Relaxed structures from a DFT study of the reaction CH3CH2OH* + Br* → CH3CH2O* + HBr* on Mo(110) precovered with 5.3 Br per nm²

They can include metastable forms and reference structures, such as a clean host or a free molecule. Learned potentials proposed many of the starting structures, and made any amorphous part.

A slab (Br6Mo64), relaxed in rev-vdW-DF2 with the first 32 atoms held:
70
Lattice="10.9074 0 0 -3.6358 10.2836 0 0 0 25" pbc="T T F"
Mo 0 0 6
Mo 2.727 0 6
Mo 5.454 0 6
Mo 8.181 0 6
Mo -0.909 2.571 6
Mo 1.818 2.571 6
Mo 4.545 2.571 6
Mo 7.272 2.571 6
Mo -1.818 5.142 6
Mo 0.909 5.142 6
Mo 3.636 5.142 6
Mo 6.363 5.142 6
Mo -2.727 7.713 6
Mo 0 7.713 6
Mo 2.727 7.713 6
Mo 5.454 7.713 6
Mo 0.909 1.285 8.226
Mo 3.636 1.285 8.226
Mo 6.363 1.285 8.226
Mo 9.089 1.285 8.226
Mo 0 3.856 8.226
Mo 2.727 3.856 8.226
Mo 5.454 3.856 8.226
Mo 8.181 3.856 8.226
Mo -0.909 6.427 8.226
Mo 1.818 6.427 8.226
Mo 4.545 6.427 8.226
Mo 7.272 6.427 8.226
Mo -1.818 8.998 8.226
Mo 0.909 8.998 8.226
Mo 3.636 8.998 8.226
Mo 6.363 8.998 8.226
Mo 2.741 7.703 10.431
Mo -0.898 10.276 10.409
Mo 8.168 0 10.456
Mo 10.897 0.006 10.48
Mo -0.899 2.564 10.456
Mo 1.809 2.579 10.481
Mo 4.533 2.568 10.454
Mo 7.271 2.569 10.483
Mo -1.817 5.143 10.483
Mo 3.649 5.144 10.477
Mo 6.376 5.132 10.469
Mo 0.905 5.153 10.456
Mo -2.728 7.725 10.454
Mo 0.007 7.719 10.47
Mo 5.455 7.7 10.477
Mo 1.815 10.275 10.47
Mo 0.991 1.228 12.544
Mo 3.682 1.282 12.65
Mo 6.324 1.306 12.587
Mo 8.227 3.824 12.576
Mo 2.707 3.907 12.587
Mo -0.941 6.457 12.587
Mo 4.479 6.474 12.592
Mo -1.799 8.956 12.65
Mo 0.868 9.027 12.554
Mo 6.308 9 12.587
Mo 9.078 1.276 12.731
Mo 0.005 3.871 12.731
Mo 5.451 3.852 12.72
Mo 1.842 6.392 12.656
Mo 7.275 6.431 12.72
Mo 3.678 8.987 12.656
Br -0.168 2.047 14.738
Br 7.396 0.346 14.784
Br 3.765 2.905 14.779
Br 7.066 4.645 14.764
Br 0.322 5.766 14.784
Br 7.606 8.336 14.779
